First-principles data

Crystal & Symmetry & Theory & σ_abs/V for a small spherical nanoparticle in water at λ = 400–700 nm [μm²/μm³] & σ_abs/V for a small spherical nanoparticle in water at λ = 700–1350 nm [μm²/μm³] \\
\hline
Sc4AgS2 & Cmcm & r2SCAN meta-GGA & 25 & 7.8 \\
Mg8RuGa2 & C2/m & r2SCAN meta-GGA & 11 & 4.5 \\